Simulation summary

Q: What does vdW-DF-cx give for InBP₂ in R3m?
A: The volume is 18.4 Å³ per atom.

Q: What does GGA-PBEsol give for gallium at the germanium position (GaGe) (site 1 of 2) in SnGe₂SeTe₂ in Cm (1 out of 8)?
A: The calculated gap between filled and empty levels is 0.000 eV.

Q: What does PET-OMAD-S (machine-learned potential) give for Hf₃AlN in Cmcm?
A: The volume is 16.4 Å³ per atom.

Q: What does rev-vdW-DF2 give for a 2D slab of CdTeMoO₆ in P-42₁m (thickness of 2 layers)?
A: The electron affinity is 5.17 eV.

Q: What does GGA-PBEsol give for nickel at the copper position (NiCu) in CuGaI₄ in I-4 (1 out of 5)?
A: The net spin moment of the cell is 0.999 μB and the largest spin moment on one atom is 0.758 μB.

Task: estimate the GGA-PBE result for LiAg2Al in Fm-3m (remark: doubtful).
Answer: density of states within about 0.4 eV of the Fermi level 0.299 states/eV per atom

Task: estimate the PET-MAD-S 1.6 (machine-learned potential) result for Sr₂Pb₂BiAs₂Cl₃ in Cm.
Answer: volume 30.5 Å³ per atom

Task: estimate the HSE06@PBE result for Zn₃Tl₃Al₂GaO₁₂ in Cm.
Answer: calculated band gap 2.20 eV

Task: estimate the rev-vdW-DF2 result for iron at the bismuth position (FeBi) (site 3 of 4) in Bi₂Se in P-3m1 (x_Fe = 4.17%).
Answer: lattice constant a 4.233 Å, lattice constant c 23.50 Å, mean distance from the doped site to its 6 nearest neighbours 2.854 Å and change in volume per atom -2.322 %

Q: What does GGA-PBEsol give for the (11-20) surface of PbCdSSe in R3m (8.2 Å film)?
A: The mean distance to the nearest neighbour is 2.601 Å, the distance between the film's outermost nuclei is 6.918 Å and the shortest distance between two atoms is 2.520 Å.

Q: What does GGA-PBEsol give for neutral hydrogen in an interstitial position (Hᵢ) in WReO₆ in P4/mmm (32-atom supercell, elemental reference states)?
A: The defect formation energy is 1.43 eV.

Q: What does HSEsol give for Na3AgLi4S4 in P-43m (remark: doubtful: it includes the strain energy of another functional's geometry)?
A: The energy of mixing from NaLiS and AgLiS in the F-43m structure is 1.812 meV/atom.

Q: What does rev-vdW-DF2 give for a neutral tellurium vacancy (VTe) (site 3 of 5) in AlSb₂BiTe₅ in P3m1 (36-atom supercell, elemental reference states)?
A: The defect formation energy is 1.37 eV.

Task: estimate the GGA-PBEsol result for the AgCoAl(100) surface in I4mm (8.7 Å thick).
Answer: density of states within about 0.2 eV of the Fermi level 0.910 states/eV per atom

Q: What does HSE06@PBE give for neutral antisite cadmium on the zinc sublattice (CdZn) in Cd₂ZnS₃ in Cmc2₁ (24-atom host supercell)?
A: The calculated widest gap near the Fermi level is 2.228 eV and the calculated gap between filled and empty levels is 2.228 eV.

Task: estimate the GGA-PBE result for a neutral O vacancy (next to 1 Ge) in Hf2GeSiO8 in I-4m2 (36-atom cell, from the pure elements) (remark: doubtful: it includes the strain energy of another functional's geometry).
Answer: defect formation energy 3.23 eV